Simulation summary

Within SOGGA, tetragonal CoCu6Al (space group P4/mmm) (remark: doubtful: it includes the strain energy of another functional's geometry) is found to have a formation energy per atom of -0.03 eV/atom.